crystal, symmetry, system, functional, surface energy [J/m^2]
Au-Zr-Al compound Au2ZrAl, Fm-3m, "(100) slab, a half-occupied layer of Au termination above ZrAl", DFT-r2SCAN, 1.66
GeSe2(100) slab, Fdd2, a half-occupied layer of Ge termination above Se, r2SCAN+rVV10, 0.52
SrGe2O5(110) slab, C2/c, O termination above Sr, DFT-r2SCAN, 0.98
C18H20Cu2I2N2O4S2, P-1, "(1-11) surface, ending in half a plane of H2I2 over H", r2SCAN+rVV10, 0.15